ordered Hf<sub>0.5</sub>Zr<sub>0.5</sub>O<sub>2</sub> (#115) (under an applied pressure of 20 GPa) was studied in DFT-PBE, where its calculated band gap equals 4.20 eV.
In<sub>2</sub>GaAlO<sub>6</sub> (#8) ((001) in-plane biaxial strain of -1%) was studied in DFT-PBEsol, where its mean electron effective mass equals 0.22 electron masses.